Computed values

Crystal  Space group  System  Theory  Remark  Result
Al4As4CdSe  R3m  F substitutional on Se  r²SCAN with HSE06 band edges  further charges may be stable  no-phonon line energy for hole trapping by the defect in charge state 0 1.18 eV; Franck-Condon shift dFC for capture of a hole by a center of charge 0 0.70 eV; mean phonon energy Eph for capture of a hole by the 0 charge state 15 meV; S (Huang–Rhys, lower bound) for h⁺ capture at q = 0 47.0; classical hole capture barrier (q = 0) 0.08 eV; free-to-bound emission peak (radiative hole capture, initial q = 0) 0.48 eV
polar orthorhombic hafnium(IV) oxide  Pca21  Sr–Y defect pair (Sr_Hf–Y_Hf)  PBE0  the host may rearrange around Sr_Hf–Y_Hf(+2); the host may rearrange around Sr_Hf(+2)  binding energy Eb ((Sr_Hf–Y_Hf) (q = +2) from Sr_Hf (q = +2) + Y_Hf (q = 0), > 0 is attractive) 0.28 eV
Ca3FN3Si  C2/c  (010) surface plane, 2 Ca termination above 2 N  DFT (r2SCAN)  -  surface energy per unit area 0.97 J m-2
BiScSe3  P21/m  (001) surface plane, Se termination above Bi, from the bulk band edges  hybrid DFT (HSE06)  -  electron affinity (EA) 4.28 eV
PtI3  C2/c  O on I's site, site 8f at 0.14 0.1 0.12, in equilibrium with the phases into which the crystal would decompose  r²SCAN+rVV10 with HSE06 band edges  -  formation energy in the +1 charge state with the Fermi level at the valence band maximum 2.49 eV; formation energy in the 0 charge state with the Fermi level at the valence band maximum 1.81 eV; formation energy in the -1 charge state with the Fermi level at the valence band maximum 2.48 eV
Ca4N4Si  P21/c  Li substitutional on Ca, 4e Wyckoff site, (x, y, z) = (0.35, 0.65, 0.23)  r²SCAN with HSE06 band edges  -  zero-phonon line for electron capture in charge state 0 1.75 eV; reorganization energy for electron capture by the q = 0 defect 0.51 eV; ⟨ħω⟩ (e⁻ capture, initial q = 0) 60 meV; Huang–Rhys factor S (lower bound, electron capture, q = 0) 8.5; classical electron capture barrier for charge state 0 0.74 eV; vertical emission energy for radiative electron capture by the 0 state 1.23 eV
Ra2Se3Sr  P-3m1  Se monovacancy, 2d position, fractional coordinates 1/3, 2/3, 0.85  r²SCAN+rVV10 with HSE06 band edges  further charges may be stable  emission linewidth at 300 K for hole capture by the +1 charge state 0.42 eV
Al3Si2Tm2  C2/m  (11-2) surface plane, Si termination above Tm2Al3  DFT (r2SCAN)  -  direction-averaged surface stress (tensile positive) 1.1 N/m
Be2GeP4Sn  I-4  Al substitutional on Ge  r²SCAN with HSE06 band edges  -  (-/0) charge transition level above the VBM 0.04 eV; (-/0) charge transition level below the CBM 1.59 eV
AlLa2Pd3Si4  P-4m2  (100) surface plane, LaPd2Si2 termination above LaPdAlSi2  DFT (r2SCAN)  -  work function φ 3.92 eV
As2Ga2O7Sr  R32  O monovacancy  hybrid DFT (HSE06)  further charges may be stable; The perfect crystal gains by a distortion that a defect or a carrier set off in another calculation, so it is probably unstable at 0 K, and these numbers are for the undistorted form  (0/2+) charge transition level above the VBM 1.14 eV; (0/2+) charge transition level below the CBM 4.24 eV
ordered SrSe0.5S0.5  P4/mmm  (100) surface plane, half a layer of SrSe termination above SrS, from the bulk band edges  hybrid DFT (HSE06)  -  VBM depth below vacuum 5.35 eV
B  Pnnm  (010) surface, ending in B (out of 3 B) over 2 B (out of 3 B), 2 B, 2 B, 2 B, 2 B, 3 B, 3 B and 2 B, from the bulk band edges  hybrid DFT (HSE06)  -  electron affinity (EA) 4.13 eV
zirconium oxide sulfide  P213  Zr monovacancy, at the defect's most favorable μ limit  r²SCAN with HSE06 band edges  -  formation energy in the +2 charge state with the Fermi level at the valence band maximum 2.06 eV; formation energy in the +1 charge state with the Fermi level at the valence band maximum 4.02 eV; formation energy in the 0 charge state with the Fermi level at the valence band maximum 5.12 eV; formation energy in the -2 charge state with the Fermi level at the valence band maximum 8.78 eV; formation energy in the -3 charge state with the Fermi level at the valence band maximum 9.89 eV; formation energy in the -4 charge state with the Fermi level at the valence band maximum 11.62 eV
Al2CaGe2  P-3m1  (10-10) surface plane, AlGe termination above AlGe and, on the other side, Ca termination above AlGe  DFT (r2SCAN)  -  avg. surface energy γs 1.13 J m-2; mean direction-averaged surface stress (tensile positive) 0.7 N/m
wittichenite (BiCu3S3)  -  Pb substitutional on Bi, at the defect's most favorable μ limit  r²SCAN with HSE06 band edges  -  formation energy in the +1 charge state with the Fermi level at the valence band maximum 1.50 eV; formation energy in the 0 charge state with the Fermi level at the valence band maximum 0.92 eV; formation energy in the -1 charge state with the Fermi level at the valence band maximum 0.99 eV
CMn3Zn  Pm-3m  (110) surface plane, half a layer of Mn termination above MnZnC  DFT (r2SCAN)  -  surface energy per unit area 2.03 J m-2
rutile SnO2  P42/mnm  Sb on Sn's site next to a vacancy of Sn  DFT (r2SCAN)  the host may rearrange around Sb_Sn–v_Sn(0); Sb_Sn–v_Sn can rearrange into a lower defect  (2-/0) charge transition level above the VBM 0.97 eV
delafossite AgInO2  R-3m  In on Ag's site  r²SCAN with HSE06 band edges  further charges may be stable  zero-phonon line for electron capture in charge state +2 0.97 eV; reorganization energy for electron capture by the q = +2 defect 0.24 eV; ⟨ħω⟩ (e⁻ capture, initial q = +2) 57 meV; Huang–Rhys factor S (lower bound, electron capture, q = +2) 4.3; classical electron capture barrier for charge state +2 0.53 eV; vertical emission energy for radiative electron capture by the +2 state 0.72 eV
zirconium nitride bromide  R-3m  Se substitutional on Br  r²SCAN+rVV10 with HSE06 band edges  further charges may be stable  PL band width W(300 K) for electron capture by the 0 state 0.45 eV
Ce3CI5  P-1  (011) surface, ending in I over I, I, Ce, Ce and CeI, from the bulk band edges  DFT (r2SCAN)  -  electron affinity (EA) 3.85 eV
β-AgCuO4P  -  (001) surface plane, Ag termination above O  DFT (r2SCAN)  -  Δz of surface Ag (positive away from the slab center) -0.40 Å
Ga2LaNi2Sc  P-3m1  (0001) surface plane, half a layer of La termination above NiGa  DFT (r2SCAN)  -  direction-averaged surface stress (tensile positive) 0.8 N/m
indium(I) tetrafluoroborate  Pnma  (100) surface plane, F (out of BF) termination above B (out of BF) and 2 F, from the bulk band edges  hybrid DFT (HSE06)  -  VBM depth below vacuum 8.12 eV
Au2Ca  Imma  (001) surface plane, Ca termination above 2 Au  DFT (r2SCAN)  -  direction-averaged surface stress (tensile positive) 0.7 N/m
BiF3N2  P21/m  (012) surface plane, Bi termination above NF  r²SCAN+rVV10  -  direction-averaged surface stress (tensile positive) -0.1 N/m
Sr5Ag2Zn  I4/mcm  (101) surface, ending in half a plane of Sr over Sr and Ag  DFT (r2SCAN)  -  work function φ 2.52 eV
Nd2Te3  Pnma  (001) surface, ending in half a plane of Nd over Te, from the bulk band edges  r²SCAN+rVV10  4f levels left out  VBM depth below vacuum 4.38 eV
Nd3Pt7Sb4  C2/m  (100) surface plane, NdPtSb termination above Sb  DFT (r2SCAN)  -  work function φ 3.88 eV
CoMnO12V4  P1  (010) surface plane, O (out of VO) termination above V (out of VO) and O, from the bulk band edges  r²SCAN+U  -  electron affinity (EA) 5.82 eV
Cu6Ge  R-3m  (0001) surface plane, half a layer of Ge termination above Cu  DFT (r2SCAN)  -  work function φ 4.77 eV
Ge3O8Sr2  C2/m  (31-1) surface plane, O termination above O and Ge  DFT (r2SCAN)  -  surface energy per unit area 0.61 J m-2